First-principles data

amorphous InGaZnO4, O atom (bonded to 2 In and 2 Zn at 1.95 to 2.28 Å), defect-free, quenched sample 2 by LAK on r²SCAN geometries (remark: such values missed their lab check; a learned potential made the glass) → quadrupole coupling C_Q of ¹⁷O -2.59 MHz